Computed values

trigonal ordered SnS1.5Se0.5 (space group P3m1), (0001) plane strained biaxially by -1.2% by PBE+D3(BJ) → strain normal to the (0001) plane 0.905 %